At the TASK level, a (110)-oriented film of IrW (ca. 8 Å thick, outermost iridium exchanged for platinum) shows a work function of 4.25 eV.
According to HSE12s, Cd substituting for Al (next to 8 Al and 4 Ti) in TiTaAl4 (space group I-4m2) (1 in 16) has a density of states within about 0.4 eV of the Fermi level of 0.387 states/eV per atom.